Calculated properties

Ba6PtSr2 (No. 225) / r2SCAN / N(EF): 0.84 per eV per atom